Computed values

Calculations on the gas-phase dissociative electron attachment e⁻ + BMe2(OEt) → BMe(OEt)⁻ + CH3 with r²SCAN-D4//ωB97X-D3(BJ) (remark: not checked against measurements) yield an E_th (thermochemical, 0 K) of 4.05 eV.

With PBE0-D3(BJ)//ωB97X-D3(BJ), we obtain for the gas-phase dissociative electron attachment e⁻ + HfOF2 → HfOF⁻ + F (remark: not checked against measurements) an E_th (thermochemical, 0 K) of 4.43 eV.

Calculations on Cl⁻ production by DEA to gas-phase ZrHCl2 with ZrHCl as the neutral fragment with r²SCAN-D4//ωB97X-D3(BJ) (remark: not checked against measurements) yield an E_th (thermochemical, 0 K) of 1.75 eV.

Calculations on the gas-phase dissociative electron attachment e⁻ + AcOtBu → tBu⁻ + OAc (parent molecule: tert-butyl acetate) with PBE0-D3(BJ)//ωB97X-D3(BJ) (remark: not checked against measurements) yield an E_th (thermochemical, 0 K) of 3.68 eV.

With ωB97M-V//ωB97X-D3(BJ), we obtain for the gas-phase dissociative electron attachment e⁻ + Ti(SiH3)4 → Ti(SiH3)3⁻ + SiH3 (remark: not checked against measurements; unsure, as CCSD(T) disagrees) an E_th (thermochemical, 0 K) of -1.21 eV.

With PBE0-D3(BJ)//ωB97X-D3(BJ), we obtain for the gas-phase dissociative electron attachment e⁻ + SbH2(SMe) → SbH(SMe) + H⁻ (remark: not checked against measurements) an E_th (thermochemical, 0 K) of 1.97 eV.

With CCSD(T)//ωB97X-D3(BJ), we obtain for the SiHSiH + H⁺ + 2e⁻ channel in the electron ionization of gas-phase Si2H3 (parent molecule: disilenyl radical) (remark: not checked against measurements) an E_th (thermochemical, 0 K) of 15.71 eV.

With ωB97M-V//ωB97X-D3(BJ), we obtain for the gas-phase dissociative electron attachment e⁻ + tBuCl → tBu⁻ + Cl (parent molecule: tert-butyl chloride) (remark: not checked against measurements) an E_th (thermochemical, 0 K) of 3.75 eV.

Calculations on I⁻ production by DEA to gas-phase SiF2I with SiF2 as the neutral fragment with PBE0-D3(BJ)//ωB97X-D3(BJ) (remark: not checked against measurements) yield an E_th (thermochemical, 0 K) of -1.58 eV.

Calculations on the gas-phase ion-pair formation e⁻ + CF2=C=CF2 → C3F3⁺ + F⁻ + e⁻ (parent molecule: tetrafluoroallene) with B2GP-PLYP-D3(BJ)//ωB97X-D3(BJ) (remark: not checked against measurements) yield an E_th (thermochemical, 0 K) of 9.65 eV.

Calculations on dissociative electron capture by gaseous SiCl2 to give SiCl⁻ and atomic chlorine with PBE0-D3(BJ)//ωB97X-D3(BJ) (remark: not checked against measurements) yield an E_th (thermochemical, 0 K) of 3.10 eV.

With PBE0-D3(BJ)//ωB97X-D3(BJ), we obtain for F⁻ production by DEA to gas-phase WH2F4 with WH2F3 as the neutral fragment (remark: not checked against measurements) an E_th (thermochemical, 0 K) of 1.56 eV.

With PBE0-D3(BJ)//ωB97X-D3(BJ), we obtain for the gas-phase dissociative electron attachment e⁻ + PdCp(allyl) → Pd(allyl) + Cp⁻ (remark: not checked against measurements) an E_th (thermochemical, 0 K) of 1.38 eV.

With B2GP-PLYP-D3(BJ)//ωB97X-D3(BJ), we obtain for the gas-phase dissociative ionization e⁻ + Pt(OH) → Pt⁺ + OH + 2 e⁻ (remark: not checked against measurements) an E_th (thermochemical, 0 K) of 11.91 eV.

Calculations on dissociative electron capture by gaseous RuF2(OH) to give RuF(OH)⁻ and atomic fluorine with B2GP-PLYP-D3(BJ)//ωB97X-D3(BJ) (remark: not checked against measurements) yield an E_th (thermochemical, 0 K) of 1.69 eV.

Calculations on the gas-phase dissociative electron attachment e⁻ + SiMe3(OPh) → SiMe3⁻ + OPh with PBE0-D3(BJ)//ωB97X-D3(BJ) (remark: not checked against measurements) yield an E_th (thermochemical, 0 K) of 3.38 eV.